Simulation summary

- Al3Se4 (space group R-3m): r2SCAN+rVV10 compression modulus 45 GPa
- RhPt (space group R-3m): r2SCAN compression modulus 278 GPa
- B20 PtAl (space group P213): LDA compression modulus 214 GPa
- TaMnB3 (space group Cmcm): r2SCAN compression modulus 266 GPa
- hexagonal Sc3In (space group P63/mmc): r2SCAN compression modulus 68 GPa
- Sc3GaN (space group Pm-3m): r2SCAN+rVV10 compression modulus 121 GPa
- Sc3IrO (space group Cmcm): r2SCAN compression modulus 132 GPa
- Ca24BiCo5O36 (space group P-3): r2SCAN+U compression modulus 118 GPa
- LaCu4Al2 (space group I4/mmm): r2SCAN compression modulus 108 GPa
- Rh5Ge3 (space group Pbam): r2SCAN compression modulus 183 GPa
- AgPS (space group Pnma): r2SCAN+rVV10 compression modulus 65 GPa
- LaIr2Si2 (space group I4/mmm): r2SCAN compression modulus 156 GPa
- Si2Se (space group Cmcm): r2SCAN+D4 compression modulus 37 GPa
- RbDyHgTe3 (space group Cmcm): r2SCAN compression modulus 20 GPa
- Y2Ni3Zn (space group R-3m): r2SCAN compression modulus 113 GPa
- RbBS2 (space group R-3c): r2SCAN+rVV10 compression modulus 19 GPa
- Ni27GaSi26 (space group Pm-3m): r2SCAN compression modulus 199 GPa
- BaSn3S4 (space group Cm): r2SCAN+rVV10 compression modulus 33 GPa
- ordered GeSe0.5S0.5 (space group P21/m): r2SCAN+D4 compression modulus 27 GPa
- Hf2SiAs3 (space group P-4m2): r2SCAN+rVV10 compression modulus 127 GPa
- LaRh3Cu2 (space group P6/mmm): r2SCAN+rVV10 compression modulus 161 GPa
- Ag24RhP7Te32 (space group P1): r2SCAN+rVV10 compression modulus 35 GPa
- SrMg7Ni16O32 (space group I-42m): r2SCAN+U compression modulus 159 GPa
- TaBeGa (space group C2/m): r2SCAN compression modulus 174 GPa